Simulation summary

When Mn at the coincidence boundary between Cu (001) and TiN (001) (substituting for Cu 1.3 Å from the interface plane, one solute atom per 0.83 nm², matched at 13:9 surface cells, rotated by 33.7°, TiN strained by 1.5% and 1.5%) is calculated with r²SCAN (remark: not checked against measurements; an idealized interface, with no sites tried inside the TiN), the E_seg relative to a substitutional site in bulk Cu (negative if bound) is -0.31 eV.
We ran r²SCAN on Ga at the Σ5 (310)[001] symmetric tilt grain boundary in fcc Cu (substituting for Cu 1.1 Å from the boundary plane, one solute atom per 0.81 nm²) (remark: this method missed its lab check) and found that its E_seg relative to a substitutional site in bulk Cu (negative if bound) is -0.19 eV.